w-AlN, complex of a hydrogen interstitial defect and a nitrogen interstitial, charge 0, C1 symmetry, local vibrational mode: the 2nd highest of 4, a bend or wag of H across its bond to N / r2SCAN meta-GGA / harmonic wavenumber shift Δν for ¹⁵N-for-¹⁴N substitution at the defect's nitrogen atom -2.1 1/cm / ¹⁴N → ¹⁵N isotope shift of the harmonic frequency for an N atom 1.46 Å from the defect N atom -2.0 1/cm
gas-phase protolysis CoCp2 + N2H4 → Co(NH2NH)Cp + CpH / PW6B95-D3(BJ)//ωB97X-D3(BJ) (remark: the same calculation in ωB97M-V missed its lab check on activation energies) / 298 K activation enthalpy for the doublet channel measured from the separated-reactant asymptote 127.1 kJ mol⁻¹
Zn atom dissolved interstitially in amorphous ZrO₂, +2 charge state, Fermi level at the middle of the gap, averaged over supercells using the most stable site in each / r2SCAN meta-GGA (remark: not checked against measurements; a learned potential made the glass) / solution energy with respect to elemental bulk Zn -1.17 eV / E_sol vs. isolated Zn atom -2.64 eV
CH₃NC(CH₃)NCH* dissociation to CH₃NC(CH₃)NC* + H* at the (101̄5) surface of ruthenium / optB88-vdW//rev-vdW-DF2 (remark: the same calculation in rev-vdW-DF2 missed its lab check) / activation energy from the adsorbed reactant 0.49 eV
pseudomorphic Ru film on the bare W-terminated WC(0001) surface, 3-monolayer film / r2SCAN+rVV10 / vacuum level relative to the Fermi level 4.81 eV / nearest-neighbor distance from the first layer to substrate W 2.72 Å / Bader charge q per atom, first atomic layer -0.31 e / absolute Hirshfeld spin moment per atom of the top layer 0.00 μB / top-layer d-band centroid relative to the Fermi energy -1.46 eV
rutile GeO₂, yttrium-for-germanium substitution, minimum-energy configuration at every charge state / HSE06 hybrid DFT (remark: not checked against measurements) / (+1/0) defect level above the top of the valence band 0.11 eV / pressure coefficient of ε(+1/0) − EV -5 meV/GPa / pressure coefficient of EC − ε(+1/0) 58 meV/GPa
4H-SiC, copper-for-silicon substitution, 4H polytype, charge +1, spin 1, on the hexagonal site of Si, about C1 symmetry, nucleus: Cu with 4 C at 2.00 to 2.02 Å, part of the defect, 2.01 Å from the atom with the most spin / DD-PBE0 on HSE06 geometries / local spin population from Voronoi analysis 0.422 electrons
the reaction CH2* → CH* + H* on Si-terminated CoSi2(111) precovered with 16.1 Si per nm², 1.12 nm² cell / harmonic transition-state theory on RPBE//rev-vdW-DF2 / 200 °C forward rate constant, log10(k/s⁻¹) -3.9 / 300 °C forward rate constant, log10(k/s⁻¹) -0.9 / 400 °C forward rate constant, log10(k/s⁻¹) 1.3 / log10 of the reverse reaction rate per site in s⁻¹ at unit coverages and 300 °C 4.6